Simulation summary

amorphous oxide with a metal composition of In:Ga:Zn = 1:3:6, O atom (neighbours Ga at 1.91 Å (which has 3 O), Zn at 1.93 Å (4 O), Zn at 2.00 Å (4 O), Zn at 2.00 Å (4 O); 3.81 Å from the defect) at an O vacancy holding one H (charge 0; as H on metal; the missing O was bonded to 1 In, 1 Ga and 1 Zn; nearest metals Ga at 2.1 Å, Zn at 2.2 Å, In at 2.2 Å, Zn at 3.3 Å and Zn at 3.5 Å) | r²SCAN (remark: not checked against measurements; a learned potential made the glass; it may ionize in a larger cell; this form is never the stable one in HSE06) | isotropic ¹⁷O hyperfine constant a_iso: -77.4 MHz | smallest-magnitude ¹⁷O A-tensor principal component: -68.2 MHz | intermediate-magnitude principal component of the oxygen-17 hyperfine interaction: -68.4 MHz | ¹⁷O hyperfine coupling Azz (largest-magnitude principal value): -95.7 MHz